Calculated properties

rev-vdW-DF2 predicts that atomic O on the Al-terminated θ-CuAl2(001) surface (1.4 O/nm², most stable site) has a maximum displacement of the host atoms of 0.57 Å and an elastic strain energy stored in the host lattice of 0.20 eV.
optB88-vdW//r²SCAN+rVV10 predicts that the reaction N-H* + HfCp(NMe2)3 → N-Hf(NMe2)3* + CpH (HfCp(NMe2)3 = (cyclopentadienyl)tris(dimethylamido)hafnium) on NH₂/NH₃-terminated AlN(0001), with NH₂ on 3/4 and NH₃ on 1/4 of the topmost Al atoms (supercell area of 1.00 nm²) (remark: not checked against measurements; the polar slab has an unscreened field) has a net reaction energy with reactants and products at infinite separation and the surface annealed of 0.27 eV.
RPBE-D3//r²SCAN+rVV10 gives HNMe2 adsorbed on amorphous Al2O3 with 7.2 F per nm² (coverage 0.90 per nm², intact) (remark: not checked against measurements; one small patch, and a learned potential made the glass; the surface is metastable, as it has a lower form) an E_ads (negative for stable adsorption) of -1.92 eV.
r²SCAN+rVV10 gives a free-standing (001) slab of monoclinic (P21/c) ZrO₂ with 6 cation layers (NH-for-O exchange at a coverage of 1 per 27 Å² on each surface) (remark: not checked against measurements) a mean cation–O bond length for 4-coordinate O at the surface of 2.24 Å and a mean net Bader charge of surface O coordinated to 4 metal atoms of -1.38 e.
r²SCAN+rVV10 predicts that the ligand transfer O* + Hacac → O-H* + acac*, which hands acac to a top Hf atom (originally bonded to 5 O) on bare amorphous HfO₂ surface (cell area 1.19 nm²) (remark: one patch of a glass that a learned potential made) has a change in zero-point energy on adsorption, before reaction of 0.02 eV and a zero-point energy correction to the reaction energy, from separated reactants to product of 0.00 eV.
RPBE//rev-vdW-DF2 predicts that Ru(tmm)(CO)3 adsorbed on Ru(0001) precovered with 5.0 O per nm² (1.59 nm² cell, tmm: trimethylenemethane) (remark: the same calculation in rev-vdW-DF2 missed its lab check on clean surfaces) has an adsorption energy (negative values indicate binding) of -0.05 eV.
r²SCAN with semicore states predicts that an O atom (bonded to 2 Ga and 2 Zn at 1.85 to 2.28 Å) in amorphous phase of In-Ga-Zn-O with 1:3:6 cation stoichiometry (sample 1, generated by quenching, no defect introduced) (remark: such values missed their lab check; a learned potential made the glass) has a nuclear quadrupole coupling constant C_Q of ¹⁷O of 4.02 MHz.
HSE06 gives the Y_La defect in hexagonal La₂O₃ (#164) (ground-state configuration in each charge state) (remark: the supercell may bias an open shell's anisotropy; not checked against measurements) a change in charged-state formation energy at E_F = VBM, q = +1, hydrostatic ΔV/V = -1.5% of -33 meV, a change in charged-state formation energy at E_F = VBM, q = +1, hydrostatic ΔV/V = +1.5% of 22 meV, a ΔE_form (+2% biaxial strain, (001) plane, q = +1, E_F at VBM) of 79 meV, a change in defect formation energy at -1% strain under uniaxial stress along [100] for charge state +1, most favorable orientation, Fermi level at the VBM of 27 meV and a change in defect formation energy at +1% strain under uniaxial stress along [100] for charge state +1, most favorable orientation, Fermi level at the VBM of 12 meV.
transition-state theory on r²SCAN+rVV10 predicts that the reaction N-H* + MoCp2H2 → N-MoH2(C5H5)* + CpH (MoCp2H2 = bis(cyclopentadienyl)dihydridomolybdenum) at a full inhibitor layer of acetylacetone (enol) (bound by Hacac + NH2* → C5H7O2* + NH3; 3.4 per nm²), less one molecule per cell, on NH₂/NH-terminated amorphous Si₃N₄ (4.3 NH₂/nm², 4.3 NH/nm²) (1.16 nm² supercell, gas pressure 10 Pa) (remark: not checked against measurements; a spectator ligand has slipped on or left its metal; its edge-sharing tetrahedra may be unusually reactive; one patch of a glass that a learned potential made; the slab has a lower form; with estimated vibrations) has an Arrhenius activation energy referenced to the adsorbed state at 250 °C of 3.24 eV, a log10 of the first-order pre-exponential factor for reaction of the adsorbed species in s⁻¹ at 250 °C of 11.5, a decadic logarithm of the rate coefficient in s⁻¹ for reaction out of the adsorbed state at 250 °C of -19.7, a base-10 logarithm of the reverse rate coefficient in s⁻¹ at 250 °C of 12.2 and a log10 γ (γ = reaction probability per collision) at 250 °C of -30.6.
scalar-relativistic r²SCAN gives an isolated pair of neutral Zr and La atoms (lowest electronic state found, spin-unrestricted) a ⟨S²⟩(R = 0.35 Å) of 0.75, a ⟨S²⟩(R = 0.4 Å) of 0.75, a ⟨S²⟩(R = 0.45 Å) of 3.76, a ⟨S²⟩(R = 0.5 Å) of 3.76, a ⟨S²⟩(R = 0.6 Å) of 0.75 and a ⟨S²⟩(R = 0.7 Å) of 3.77.
transition-state theory with Eckart tunneling on PBE0-D3(BJ)//ωB97X-D3(BJ) predicts that the gas-phase reaction SiCl(CH3)3 + Si(NH2)3 → Si(CH3)3 + SiCl(NH2)3 (second reactant: a molecular model of a K centre, which is a threefold Si with an unpaired electron; surface modeled: silicon nitride) (remark: not checked against measurements) has a log₁₀ of the rate coefficient in cm³ molecule⁻¹ s⁻¹ at 100 °C in the high-pressure limit of -21.9, a log₁₀ of the rate coefficient in cm³ molecule⁻¹ s⁻¹ at 200 °C in the high-pressure limit of -20.5, a log₁₀ of the rate coefficient in cm³ molecule⁻¹ s⁻¹ at 300 °C in the high-pressure limit of -19.6 and a log₁₀ of the rate coefficient in cm³ molecule⁻¹ s⁻¹ at 400 °C in the high-pressure limit of -18.9.
r²SCAN gives an O atom (bonded to 1 In and 2 Ga at 1.82 to 2.26 Å) in a-InGaZnO₄ (low density, 4.75 g/cc) (sample 6, generated by quenching, no defect introduced) (remark: such values missed their lab check; a learned potential made the glass) a nuclear quadrupole coupling constant C_Q of ¹⁷O of 5.54 MHz and a η (EFG) of 0.42.
r²SCAN + T-matrix and Boltzmann transport predicts that the Sn_In defect in zinc-blende InAs (N_defect = 1e20 cm^-3, charge state +1, free-carrier scattering omitted) (remark: this method missed its lab check on dopants that give free carriers; the defect's scattering is probably a little low; the host's gap nearly or wholly closes in this functional) has an average phonon-defect scattering rate at 0.5 THz due to force-constant changes only of 0.0062 ns⁻¹, an average phonon-defect scattering rate at 1 THz due to force-constant changes only of 0.21 ns⁻¹, an average phonon-defect scattering rate at 1.5 THz due to force-constant changes only of 9.2 ns⁻¹ and an average phonon-defect scattering rate at 2 THz due to force-constant changes only of 13 ns⁻¹.
rev-vdW-DF2//r²SCAN+rVV10 predicts that MoCl5 adsorbed on bare α-MoO3(010) (coverage 0.77 per nm², intact) (remark: not checked against measurements; the gap nearly closes, so it's sensitive to the cell and method) has an E_ads (negative for stable adsorption) of -0.75 eV.
ωB97M-V//r²SCAN+rVV10 with a CCSD(T) cluster correction predicts that the etch step (*O)3Si(OH) + HF(g) + HF(g) → (*O)2SiF(OH) + *OH + HF(g) (HF breaking the Si-O back bond, with a second HF as the proton's relay) on amorphous SiO₂ surface with 4.1 OH nm⁻² (starting geometry around one Si atom: Si-O bonds of 1.60, 1.63, 1.64 and 1.64 Å, in a cell of 1.45 nm²) (remark: not checked against measurements; a better way to the gas may need less; one patch of a glass that a learned potential made; one site of one small amorphous model; the surface is metastable, as it has a lower form) has a ΔE_des of the gaseous product of 0.22 eV.
transition-state theory on PBEsol gives a single F adatom on monolayer MoS₂ (remark: the same calculation in r2SCAN+rVV10 missed its lab check on barriers; the prefactor is assumed, and may be tenfold off) a Γ_hop per path in the easiest direction at 25 °C of 2300 s⁻¹, a Γ_hop per path in the easiest direction at 100 °C of 230000 s⁻¹, a Γ_hop per path in the easiest direction at 250 °C of 4.6e+07 s⁻¹ and a Γ_hop per path in the easiest direction at 400 °C of 9.3e+08 s⁻¹.
r²SCAN + T-matrix and Boltzmann transport predicts that Ag on C's site in C (Fd-3m) (neutral, 3 unpaired electrons) (remark: this method missed its lab check; leaves out scattering by the defect's spin or reorientation; rough, as it's largely extrapolated to long waves) has a lattice thermal conductivity (LTC) with 1 × 10^21 defects/cm^3 at T = 300 K of 118 W/mK.
ωB97M-V/C-PCM//B3LYP-D4 predicts that the aqueous oxidation of the Si-Si bond of SiH2(SiH3)-SiH3 (a cluster model of silicon) by H2O2 with H3O⁺ (3 further explicit waters, etchant at 1 mol/L, its parts already together, one-step oxidation) (remark: this method missed its lab check; probably too high, as this functional overestimates saddles with a long O-O bond) has an activation free energy at 25 °C (largest rise from the reactants or any earlier minimum) of 135.4 kJ mol⁻¹ and a log10 of the Eyring rate constant per bond (s⁻¹) at 25 °C and 1 M preassociated etchant of -10.9.
r²SCAN-D4//ωB97X-D3(BJ) predicts that the dissociation of an isolated CrO₂Cl(NH₂) molecule into CrOCl(NH₂) and O⁻ upon capture of a free electron (remark: not checked against measurements; the double hybrid and the other functionals disagree) has a thermochemical onset at 0 K of 3.68 eV.
HSE06 on r²SCAN geometries gives an extra Cu atom in amorphous Hf2Si2O5N2 (Fermi level at mid-gap) (remark: not checked against measurements; a learned potential made the glass) a preferred charge state of 1 e.
one-shot HSE06 on r²SCAN+rVV10 orbitals and geometries gives an isolated slab of 2 cation layers cleaved from bulk Fm-3m fluorite CeO₂ parallel to (100) (without adsorbed species) (remark: not checked against measurements; it may have no barrier to the lower form; only metastable) a surface energy (mean of both faces) of 1.67 J m⁻² and an energy relative to the bulk cubic (fluorite, Fm-3m) phase of 1537.9 meV per cation.
r²SCAN predicts that the Hᵢ defect in zinc-blende GaAs (#216) (net charge -1 e) has a H–As distance (4th to 6th nearest As atoms) of 2.90 Å and a radial spring constant between hydrogen and the 4th to 6th closest arsenic atoms of 0.6 eV/Å².
rev-vdW-DF2//r²SCAN+rVV10 predicts that the reaction La* + 3 Cl* + 2 CH4(g) → La vacancy + LaCl(CH3)2(g) + 2 HCl(g) at a top La atom (originally bonded to 8 Cl) on LaCl₃ surface with (101̄0) orientation (cell area 1.96 nm²) (remark: r2SCAN+rVV10 missed its lab check on which materials etch) has an overall reaction energy, normalised to the number of atoms removed of 9.88 eV.
r²SCAN gives a Zn atom (bonded to 4 O; 3.34 Å from the defect) at interstitial H (charge -1; as a hydroxyl; nearest metals Ga at 2.3 Å, Zn at 2.4 Å, Ga at 2.7 Å, Ga at 2.8 Å and Zn at 2.9 Å) in amorphous Ga-Zn oxide (Ga:Zn = 1:2) (remark: such values missed their lab check; a learned potential made the glass; metals trap two of the electrons, and in HSE06 such forms are almost never as stable as charge +1) a ⁶⁷Zn NMR quadrupolar coupling parameter C_Q of -34.9 MHz and a η (EFG) of 0.54.